Q: What does r²SCAN give for RbHg<sub>2</sub>GaTe<sub>4</sub> (space group I222, #23)?
A: The density ρ is 5.829 g cm⁻³, the average nearest-neighbor distance is 2.800 Å, the unit cell dimension a is 7.252 Å, the cell parameter along the b axis is 8.854 Å, the lattice constant c is 9.465 Å and the ⟨d<sub>NN</sub>⟩ (Ga site, 4-fold coordination) is 2.641 Å.